Computed values

r²SCAN gives WPt5 [P4/mmm] (on the lattice of CrPt5) an elastic constant C44 of 108.8 GPa, a Poisson's ratio (Hill average) of 0.361, a longitudinal speed of sound in a polycrystal of 4.531 km/s, a transverse speed of sound in a polycrystal of 2.112 km/s and an elastic Debye temperature of 286.8 K.